Task: estimate the r2SCAN result for W₄VTa₃ in #123.
Answer: D(EF) with spin-orbit interaction 0.80 per eV per atom and binding energy per atom relative to free atoms (SOC included) 7.26 eV per atom

Task: estimate the r2SCAN result for NiCoAs₂ in #164.
Answer: Vzz at the Co nucleus 0.79 ×10²¹ V/m², EFG asymmetry parameter η at the Co site 0.99, abs(CQ) for Co 8.00 MHz, max. NQR freq. (Co) 1.53 MHz, Vzz at the Ni nucleus -2.00 ×10²¹ V/m² and EFG asymmetry parameter η at the Ni site 0.05

Q: What does r2SCAN give for ZnAgSrBa in #38?
A: The E_form is -0.22 eV per atom.

Task: estimate the r2SCAN+rVV10 result for CdSiSb₂ in #122.
Answer: average Bader charge of Cd 0.33 e, average Bader charge of Si 0.21 e and average Bader charge of Sb -0.27 e

Q: What does r2SCAN give for GaNiLa in #14?
A: The elastic stiffness C11 is 92.5 GPa, the elastic stiffness C12 is 47.4 GPa, the elastic stiffness C13 is 44.0 GPa, the elastic stiffness C22 is 107 GPa, the elastic stiffness C23 is 45.4 GPa and the elastic stiffness C33 is 115 GPa.

Q: What does r2SCAN give for Al₂Ag₄Y in #139?
A: The imaginary part of the interband dielectric function at 0.5 eV is 65, the imaginary part of the interband dielectric function at 0.75 eV is 46, the imaginary part of the interband dielectric function at 1 eV is 32, the imaginary part of the interband dielectric function at 1.25 eV is 26, the imaginary part of the interband dielectric function at 1.5 eV is 20 and the imaginary part of the interband dielectric function at 2 eV is 16.

Q: What does r2SCAN+rVV10 give for InMnLaTe₃ in #63?
A: The first-neighbor distance r(Mn–Te) is 2.70 Å, the first-neighbor distance r(La–Te) is 3.21 Å and the first-neighbor distance r(In–Te) is 3.47 Å.

Q: What does r2SCAN give for Sr2PtCu3As4 in P-4m2?
A: The volume-normalized absorption cross section of a small nanosphere in water (400–700 nm) is 22 μm²/μm³ and the volume-normalized absorption cross section of a small nanosphere in water (700–1350 nm) is 8.6 μm²/μm³.

Q: What does r2SCAN give for Ir₂NiCoLa₈ in #65?
A: The per-atom electron population of the occupied La(5d) states is 2.1, the normalized first moment of the occupied La 5d projected density of states about EF is -1.87 eV, the per-atom electron population of the occupied La(4f) states is 0.2, the normalized first moment of the occupied La 4f projected density of states about EF is -1.97 eV, the per-atom electron population of the occupied Co(3d) states is 7.9 and the normalized first moment of the occupied Co 3d projected density of states about EF is -1.72 eV.

Task: estimate the r2SCAN result for AlZnY₂ in #225.
Answer: intensity reflection coefficient at 450 nm 54 %, intensity reflection coefficient at 550 nm 56 %, intensity reflection coefficient at 633 nm 54 % and intensity reflection coefficient at 650 nm 54 %

Task: estimate the r2SCAN with spin–orbit coupling result for ordered Rb₀.₅K₀.₅CuF₄ in #82.
Answer: valence-band spin-splitting energy 40 meV and conduction-band spin splitting Δc 0.00 meV

Q: What does r2SCAN+rVV10 give for K2CaMgP2 in Ibam?
A: The E_form is -0.88 eV per atom.